Computed values

r2SCAN+rVV10 gives the (0001) surface plane of Hf2SbSe6 in P-31m, #162 a γ_surf of 0.15 J/m².
r2SCAN+rVV10 gives Au3Be2AgO8 in P21/m, #11 a total magnetic moment per atom of 0.00 μ_B/atom.
r²SCAN gives δ′-SrSiO3 in P21/c a formation enthalpy of -3.25 eV atom⁻¹. In experiments on SrSiO3 (C2/c), the formation enthalpy is -1633.9 kJ/mol (298 K).
r²SCAN gives Pt4Cs2Ge3Si in P-4m2, #115 a V/N of 26.2 Å³/atom.